1. LaAl3Si2 in P6/mmm: r2SCAN meta-GGA mean Bader basin volume V_Bader of La 22.9 Å3, mean Bader basin volume V_Bader of Al 12.2 Å3, mean Bader basin volume V_Bader of Si 26.8 Å3
2. CsGaCrF6 in Imma: r²SCAN+U mean Bader basin volume V_Bader of Cs 37.7 Å3, mean Bader basin volume V_Bader of Ga 6.4 Å3, mean Bader basin volume V_Bader of Cr 10.3 Å3, mean Bader basin volume V_Bader of F 14.6 Å3
3. CoC4N6 in Pnnm: r2SCAN meta-GGA mean Bader basin volume V_Bader of Co 9.0 Å3, mean Bader basin volume V_Bader of C 7.7 Å3, mean Bader basin volume V_Bader of N 18.3 Å3
4. Sr2BiFeO5 in Cmc21: r²SCAN+U mean Bader basin volume V_Bader of Sr 16.9 Å3, mean Bader basin volume V_Bader of Bi 19.3 Å3, mean Bader basin volume V_Bader of Fe 9.9 Å3, mean Bader basin volume V_Bader of O 15.6 Å3
5. Ca2MnHfO6 in P21/c: r²SCAN+U mean Bader basin volume V_Bader of Ca 11.4 Å3, mean Bader basin volume V_Bader of Mn 6.6 Å3, mean Bader basin volume V_Bader of Hf 9.7 Å3, mean Bader basin volume V_Bader of O 12.7 Å3
6. AuSbS in P213: r2SCAN meta-GGA mean Bader basin volume V_Bader of Au 22.6 Å3, mean Bader basin volume V_Bader of Sb 23.3 Å3, mean Bader basin volume V_Bader of S 23.2 Å3
7. LiMnO(AsO4) in P-1: r²SCAN+U mean Bader basin volume V_Bader of Li 3.3 Å3, mean Bader basin volume V_Bader of Mn 6.6 Å3, mean Bader basin volume V_Bader of As 7.3 Å3, mean Bader basin volume V_Bader of O 13.1 Å3
8. La3Ag4Si2 in C2/m: r2SCAN meta-GGA mean Bader basin volume V_Bader of La 23.0 Å3, mean Bader basin volume V_Bader of Ag 24.4 Å3, mean Bader basin volume V_Bader of Si 25.5 Å3
9. VCu5Au6 in Immm: r2SCAN meta-GGA mean Bader basin volume V_Bader of V 10.4 Å3, mean Bader basin volume V_Bader of Cu 11.2 Å3, mean Bader basin volume V_Bader of Au 18.7 Å3
10. TaSi in P213: r2SCAN meta-GGA mean Bader basin volume V_Bader of Ta 14.8 Å3, mean Bader basin volume V_Bader of Si 16.8 Å3
11. Y2RuCu in Fm-3m: r2SCAN meta-GGA mean Bader basin volume V_Bader of Y 15.4 Å3, mean Bader basin volume V_Bader of Ru 28.6 Å3, mean Bader basin volume V_Bader of Cu 20.8 Å3
12. LaNdCu2O2Te2 in P4mm: r2SCAN meta-GGA mean Bader basin volume V_Bader of La 19.9 Å3, mean Bader basin volume V_Bader of Nd 18.3 Å3, mean Bader basin volume V_Bader of Cu 14.7 Å3, mean Bader basin volume V_Bader of O 13.5 Å3, mean Bader basin volume V_Bader of Te 33.3 Å3
13. BaAg2TeSe4 in I222: r²SCAN+rVV10 mean Bader basin volume V_Bader of Ag 22.7 Å3, mean Bader basin volume V_Bader of Ba 27.7 Å3, mean Bader basin volume V_Bader of Te 26.1 Å3, mean Bader basin volume V_Bader of Se 31.9 Å3
14. Cr5Fe3 in Cmmm: r2SCAN meta-GGA mean Bader basin volume V_Bader of Cr 12.7 Å3, mean Bader basin volume V_Bader of Fe 12.4 Å3
15. Sc2Fe3Co in R-3m: r2SCAN meta-GGA mean Bader basin volume V_Bader of Sc 11.1 Å3, mean Bader basin volume V_Bader of Fe 16.0 Å3, mean Bader basin volume V_Bader of Co 16.6 Å3
16. Y3Ni2Ge2 in Immm: r2SCAN meta-GGA mean Bader basin volume V_Bader of Y 16.5 Å3, mean Bader basin volume V_Bader of Ni 18.8 Å3, mean Bader basin volume V_Bader of Ge 28.5 Å3
17. Ti8C2N in C2/m: r2SCAN meta-GGA mean Bader basin volume V_Bader of Ti 14.0 Å3, mean Bader basin volume V_Bader of C 14.3 Å3, mean Bader basin volume V_Bader of N 11.9 Å3
18. Na4LaAc3Te8 in R-3m: r²SCAN+rVV10 mean Bader basin volume V_Bader of Na 10.5 Å3, mean Bader basin volume V_Bader of La 23.9 Å3, mean Bader basin volume V_Bader of Ac 27.3 Å3, mean Bader basin volume V_Bader of Te 53.1 Å3
19. CoTaWO6 in P42nm: r²SCAN+U mean Bader basin volume V_Bader of Co 9.1 Å3, mean Bader basin volume V_Bader of Ta 9.0 Å3, mean Bader basin volume V_Bader of W 9.7 Å3, mean Bader basin volume V_Bader of O 12.3 Å3
20. C20H28Ag2N4O10S2 in P-1: r²SCAN+rVV10 mean Bader basin volume V_Bader of Ag 19.6 Å3, mean Bader basin volume V_Bader of C 10.4 Å3, mean Bader basin volume V_Bader of O 16.6 Å3, mean Bader basin volume V_Bader of N 9.8 Å3, mean Bader basin volume V_Bader of H 4.9 Å3, mean Bader basin volume V_Bader of S 19.5 Å3
21. BaSrInGa in Amm2: r2SCAN meta-GGA mean Bader basin volume V_Bader of Ba 33.1 Å3, mean Bader basin volume V_Bader of Sr 24.7 Å3, mean Bader basin volume V_Bader of Ga 41.9 Å3
22. Zr2RhGe2 in P4/mbm: r2SCAN meta-GGA mean Bader basin volume V_Bader of Zr 14.9 Å3, mean Bader basin volume V_Bader of Rh 21.1 Å3, mean Bader basin volume V_Bader of Ge 18.3 Å3
23. BNH3F3 in Pbca: r²SCAN+rVV10 mean Bader basin volume V_Bader of B 1.1 Å3, mean Bader basin volume V_Bader of N 13.3 Å3, mean Bader basin volume V_Bader of H 2.7 Å3, mean Bader basin volume V_Bader of F 15.5 Å3
24. TaNb2Pd in Cmmm: r2SCAN meta-GGA mean Bader basin volume V_Bader of Ta 17.9 Å3, mean Bader basin volume V_Bader of Nb 16.2 Å3, mean Bader basin volume V_Bader of Pd 18.0 Å3